PBEsol ΔSCF on r²SCAN+rVV10 geometries predicts that a C atom (in C5H5Mg; bonded to H, 2 C and Mg; one of 5 alike) of the adsorbed product of the step N-H* + MgCp2 → N-Mg(C5H5)* + CpH on TiN(111), with a full layer of NH in the places of the next N (coverage 1.08 per nm²) (remark: not checked against measurements; an idealized termination; the product may have lower forms; the hole is probably overscreened in this small cell) has a core-level C 1s binding-energy shift (relative to C bonded to H, 2 C and Mg in gaseous MgCp2, after adding the adsorbate-free surface's work function) of -2.43 eV.
PBEsol on HSE06 geometries gives a complex of H in an interstitial position and a vanadium dopant on a Si site in 4H-silicon carbide (P6_3mc) (4H polytype, charge +1, spin 1/2, on the quasi-cubic site of Si, about C1 symmetry, nucleus: Si with 4 C at 1.85 to 1.95 Å and 1 V at 2.58 Å, 2.58 Å from the atom with the most spin) a site spin magnetisation (Voronoi-cell integration) of 0.013 electrons.
r²SCAN+rVV10 on r²SCAN geometries gives one impact of a neutral 25 eV Kr atom on pristine molybdenum (110) surface (incident perpendicular to a 0 K slab, targeted 0.1 Å from the uppermost Mo atom, undeflected path passing 0.10 Å from a top Mo atom and 1.47 Å from one 2.1 Å below the top, at the instant of peak force on the projectile) (remark: not checked against measurements; one trajectory, not a mean) a potential energy with respect to the substrate at rest and the projectile at infinite separation of 14.60 eV.
HSE06 on r²SCAN geometries predicts that an O atom (bonded to 3 In; to 4 In without the defect; 2.64 Å from the defect) at an O vacancy (charge +2; the missing O was bonded to 4 In; nearest metals In at 2.3 Å, In at 2.5 Å, In at 2.5 Å, In at 3.1 Å and In at 3.6 Å) in amorphous mixed oxide of indium, gallium and zinc in the atomic proportions 10:1:1 (remark: such values missed their lab check; a learned potential made the glass; the sign means little, as η is near 1) has a ¹⁷O quadrupolar coupling constant C_Q of -4.05 MHz.
ωB97X-D3(BJ) (ωB97X-V for some structures) gives the product complex of the gas-phase protolysis Co(CH2CHCH2)(CO)3 + CH3CH(CH3)OH → Co(CH3CH(CH3)O)(CO)3 + CH3CHCH2 (singlet) a S − ΣS(free reactants) at 298 K, 1 bar of -177.8 J/(mol K).
PBEsol predicts that the band of the bend of OH bonded to Si (mixed with the Si-O stretch of OH bonded to Si; bend of OH bonded to B; the highest in wavenumber of 3 such; 2 modes per cell) at the reacting site before the step B-O-H* + HfCl4 → B-O-HfCl3* + HCl (earlier: BCl3 binds at O-H and loses Cl as HCl, then H2O replaces the grafted group's Cl with OH, releasing HCl (twice)) on Q³ α-cristobalite SiO2(101) surface (4.9 SiOH nm⁻²) (A_cell = 1.6 nm²) (remark: not checked against measurements) has an infrared intensity per cell for polarization perpendicular to the surface of 67 km/mol.
r2SCAN gives interstitial oxygen near the 4H-SiC(0001)/Al2O3 interface (interface 2 of Al2O3 on C-face 4H-SiC (000-1), 5.0 Å into the 4H-SiC, coordinated by 1 C and 2 Si in charge state +2 and by 3 Si in charge state -2) (remark: one site in one model; involves a charge that breaks a bond of the interface's own; the same calculation in HSE06 missed its lab check) an effective correlation energy U for defect charge q = 0 of 2.18 eV and an effective correlation energy U for defect charge q = -1 of 0.64 eV.
ωB97M-V//ωB97X-D3(BJ) gives the protolytic elimination of H2 from SiH2I2 + (CH3)2NNH2 to form SiHI2NHN(CH3)2 in the gas phase (remark: this method missed its lab check on activation energies) an activation enthalpy at 298 K relative to the separated reactants on the singlet surface of 135.6 kJ/mol.
transition-state theory on PBEsol with r²SCAN+rVV10's prefactor predicts that an isolated Sn adatom at the A-type step (square microfacet) of Zn(0001) (remark: the same calculation in r2SCAN+rVV10 missed its lab check on barriers) has a jump rate per path parallel to the step at its foot, 25 °C of 1.5e+08 s⁻¹, a jump rate per path parallel to the step at its foot, 100 °C of 9.9e+08 s⁻¹, a jump rate per path parallel to the step at its foot, 250 °C of 8.9e+09 s⁻¹ and a jump rate per path parallel to the step at its foot, 400 °C of 3e+10 s⁻¹.
r²SCAN+rVV10 predicts that the removal of one surface atom as GeBr(g) on Ge(100)-(2×1), with one H on each dimer atom, after replacing 0.8 H per nm² by Br (1.28 nm² cell) (remark: not checked against measurements; an upper bound) has an energy of removal at the most favourable site found, using surface ligands where any are needed of 5.16 eV.
r²SCAN+rVV10 predicts that the band of the symmetric Ru-O stretch of O bonded to Ir and Ru (one mode per cell) at the reacting site after the step RuO4 → RuO3* + O* on pristine Ir(111) slab (A_cell = 1.0 nm²) (remark: the product may have lower forms) has an average length of the stretching bonds of 1.811 Å and a Cartesian interatomic force constant along the bond of 21.1 eV/Å².
r2SCAN predicts that the bound B–vacancy pair, with the vacancy on the Si site, in dinickel silicide (Ni2Si) (Pnma) (B at a site neighboring 9 Ni) (remark: rough, from a coarse k-mesh) has a defect relaxation volume of -5.3 Å³.
r2SCAN gives antipolar Pbca-Hf0.5Zr0.5O2 with 3.12% of the host cations replaced by magnesium and 1.56% of the oxygen sites left vacant to compensate (+3% biaxial strain relative to the polar phase's (001) plane, lowest-energy orientation for this phase, one Zr16Hf15MgO63 SQS cell) (remark: not checked against measurements) a smallest pseudocubic lattice constant of 4.913 Å, an intermediate-length cell edge in the pseudocubic setting of 5.201 Å and a max(apc, bpc, cpc) of 5.416 Å.
rev-vdW-DF2 gives MoOCl3 adsorbed on Si-terminated Mo3Si(110) with 17.7 × 10¹⁴ atoms/cm² of predeposited Si (lateral cell area: 1.35 nm²) (remark: this method missed its lab check on clean surfaces; the surface itself rearranges; an adsorbed state may be short-lived; the search may have missed a lower arrangement of the layer) a ΔE_ads (negative for stable adsorption) of -2.83 eV and a change in E_ads with respect to the pristine surface (positive = less strongly bound) of 0.42 eV.
r²SCAN+rVV10 on rev-vdW-DF2 geometries predicts that an ordered monolayer of the amine C6H7N (R-NH2 → RNH2*, R = phenyl) on pristine (0001) facet of Ti (remark: not checked against measurements; r2SCAN+rVV10's magnetism here may be an artefact; a small difference, which magnifies errors; at one density or more, not every molecule is bonded to the surface; at one density or more, a ring has leant over, and binds through its carbons; at one density or more, without spin, though the layer may be magnetic) has a ΔE per added molecule (3.37 → 3.85 molecules/nm², ΔE < 0 favorable) of 3.8 eV and a ΔE per added molecule (3.85 → 4.49 molecules/nm², ΔE < 0 favorable) of -0.7 eV.
RPBE gives a single Au adatom on Ni(111) under 1.5% of biaxial tension (remark: the same calculation in r2SCAN+rVV10 missed its lab check on metal adatoms) a ΔE_ads from the free atom (negative = exothermic) of -2.576 eV.
r²SCAN ΔSCF on r²SCAN+rVV10 geometries gives an F atom (bonded to N; one of 3 alike) of intact adsorbed NF3 on hydroxyl-covered monoclinic HfO2(001) with a bridging OH density of 7.6 × 10¹⁴ cm⁻² (coverage 0.95 × 10¹⁴ cm⁻²) (remark: not checked against measurements; at best metastable, as a reacted form is lower) an initial-state contribution to the F 1s core-level shift relative to F bonded to N in gas-phase NF3 of 0.62 eV.
PBE0-D3(BJ)//ωB97X-D3(BJ) gives the gas-phase ion-pair formation e⁻ + MgCp(OtBu) → Mg(OtBu)⁺ (rearranged) + Cp⁻ + e⁻ (remark: not checked against measurements) a minimum energy thermochemically required for the reaction at 0 K of 8.79 eV.
r²SCAN+rVV10 on r²SCAN geometries gives Ge interstitial in amorphous SiBCN with an H content of 8% (ensemble mean over amorphous models, lowest-energy site in each) (remark: not checked against measurements; the glass is a bond-switching model; the guest binds to a flaw of the glass in some cells; a charge between them is left out, as it didn't stay on the guest) a transition level ε(2+/0) measured from the VBM of 0.63 eV.
HSE06 on r²SCAN geometries predicts that an O atom (bonded to 3 Zn; 1.62 Å from the defect) at interstitial H (charge -1; as a hydroxyl; nearest metals Zn at 2.5 Å, Zn at 2.5 Å, Zn at 2.5 Å, Zn at 2.6 Å and Zn at 3.1 Å) in amorphous In-Zn oxide (In:Zn = 1:5) (remark: such values missed their lab check; a learned potential made the glass; it may ionize in a larger cell; metals trap two of the electrons, and in HSE06 such forms are almost never as stable as charge +1; the sign means little, as η is near 1) has a ¹⁷O quadrupolar coupling constant C_Q of -3.27 MHz.
HSE06 ΔSCF predicts that a Hf atom (bonded to 6 O at 1.91 to 2.41 Å; 4.2 Å from the defect's centre; 4.1 Å into the amorphous HfO2 from the interface) at an O vacancy with added H (charge +3; 5.1 Å into the amorphous HfO2 from the interface) in a stack of amorphous HfO2 film on amorphous InGaZn4O7 (remark: atoms' shifts narrowly missed their lab check; one small model of the interface; includes a wider rearrangement of the stack; atoms move off their sites; the passivant doesn't stay bonded at the defect; the defect has rebonded away from its first site; the frozen core made Hf's shifts 21% too large in test molecules) has a ΔBE (Hf 4f, same atom, with defect minus without) of 0.38 eV.
r²SCAN+rVV10 gives a wurtzite-phase Al0.67Sc0.33N(0001) layer between two molybdenum (110) contacts held at the same potential (8 cation planes thick, ordered alloy with zigzag chains of the rarer cation, bcc Mo strained to fit the film, single domain, with In in place of all the outermost cations at its top interface, polarized away from the top interface) (remark: the same calculation in HSE06 missed its lab check; an interface reacted) an electron Schottky barrier height with polarization pointing away from the interface of 1.48 eV, an electron injection barrier at the electrode to which the polarization points of 1.36 eV, a p-type Schottky barrier with polarisation pointing away from the interface of 1.72 eV and a hole Schottky barrier height with polarization pointing toward the interface of 1.83 eV.
r²SCAN+rVV10 predicts that antipolar orthorhombic (Pbca) HfO2 with Al on 12.5% of the cation sites and compensating vacancies on 3.12% of the O sites (clamped to the polar phase's (001) plane at 0% biaxial strain, in its own lowest orientation, one quasi-random Hf28Al4O62 cell) has an average QTAIM atomic charge of Al of 2.59 e, an average QTAIM atomic charge of Hf of 2.72 e and an average QTAIM atomic charge of O of -1.40 e.
RPBE//rev-vdW-DF2 gives the reaction Mo(NH3)Cp2* → MoCp2* + NH3* on Mo/N-terminated β-Mo2N(001) (remark: this method puts whole depositions too far uphill; an adsorbate's ring lies on the surface, and has nearly left its metal; the program warned about an electronic state) a ΔE_rxn (species adsorbed separately) of -1.21 eV.